Computed values

With r2SCAN meta-GGA, we obtain for an In atom (bonded to 5 O at 2.09 to 2.17 Å) in amorphous multicomponent oxide with In, Ga and Zn cations in a mole ratio of 2:1:1 (defect-free, quenched sample 1) (remark: such values missed their lab check, which had only other elements; a learned potential made the glass) a ¹¹⁵In quadrupolar coupling constant C_Q of 359 MHz and a quadrupolar asymmetry parameter η_Q of 0.41.
With harmonic transition-state theory on optB88-vdW//rev-vdW-DF2, we obtain for MoNI3* dissociation to MoNI2* and I* on the Mo/N termination of β-Mo2N(001) (remark: the same calculation in rev-vdW-DF2 missed its lab check on barriers; the program warned about an electronic state) a log10(k_f/s⁻¹) at 200 °C of 11.9, a log10(k_f/s⁻¹) at 300 °C of 12.0, a log10(k_f/s⁻¹) at 400 °C of 12.0 and a log10 of the backward rate constant in site⁻¹ s⁻¹ at 300 °C and unit coverages of 8.2.
With r2SCAN meta-GGA, we obtain for a Ga atom (bonded to 4 O; 2.82 Å from the defect) at an O vacancy (charge +2; the missing O was bonded to 1 In and 2 Zn; nearest metals In at 2.2 Å, Zn at 2.4 Å, Zn at 2.5 Å, Ga at 2.7 Å and Ga at 2.8 Å) in a-InGaZnO4 (remark: such values missed their lab check; a learned potential made the glass) a ⁷¹Ga NMR quadrupolar coupling parameter C_Q of 16.9 MHz and a quadrupolar asymmetry parameter η_Q of 0.62.
With optB88-vdW//rev-vdW-DF2, we obtain for Mo5Al22 (Fdd2) (remark: not checked against measurements) a Gibbs free energy of formation at 200 °C (harmonic approximation) of -0.230 eV/atom, a Gibbs free energy of formation at 300 °C (harmonic approximation) of -0.225 eV/atom and a Gibbs free energy of formation at 400 °C (harmonic approximation) of -0.220 eV/atom.